GGA-PBEsol predicts that a vanadium atom occupying a zirconium lattice site (site 1 of 2) in Hf$_{3}$Zr$_{2}$Se$_{6}$Te$_{4}$ (P3m1, No. 156) (1/6 substitution) has a density of states within about 0.4 eV of the Fermi level of 0.255 states/eV per atom, a spin polarisation near the Fermi level of 23.53 %, a net spin moment of the cell of 1.459 μB and a largest spin moment on one atom of 1.948 μB.
r²SCAN predicts that a selenium atom occupying an iridium lattice site (SeIr) in pyrite iridium oxide (25% Se substitution) has a density of states within about 0.4 eV of the Fermi level of 0.526 states/eV per atom.
LDA gives In$_{2}$BiSb (P4mm, No. 99) (remark: doubtful: it includes the strain energy of another functional's geometry) an energy of mixing from InBi and InSb in the P4/nmm structure of 1.383 meV/atom.
LDA gives Zn$_{4}$SiGeO$_{8}$ (I$\bar{4}$, No. 82) (remark: doubtful: it includes the strain energy of another functional's geometry) a formation energy of -2.04 eV/atom.
HSE predicts that Fe substituting for Ni in Ti4NiC2 (Cmcm) (1 in 6) has a density of states within about 0.4 eV of the Fermi level of 0.359 states/eV per atom.
mTASK gives a lead atom occupying an indium lattice site (PbIn) in a sheet of InSbSe$_{3}$ (25% Pb substitution) (remark: doubtful: the moment doesn't fit the electron count, so bands are partly filled on this k-mesh) a net spin moment of the cell of 0.778 μB and a largest spin moment on one atom of 0.095 μB.
r²SCAN predicts that a gallium atom occupying a tin lattice site (GaSn) in Ba$_{5}$In$_{2}$Sn (Fmmm, No. 69) (1/4 substitution) has a substitution energy of 1.40 eV.
GGA-PBEsol predicts that a phosphorus atom occupying a nitrogen lattice site (PN) (site 3 of 5) in Ga$_{7}$AlN$_{5}$As$_{3}$ (P1, No. 1) (1/10 substitution) (remark: doubtful: it relaxed to a cell whose proportions differ from the given one's by over 8%) has a substitution energy of 0.21 eV.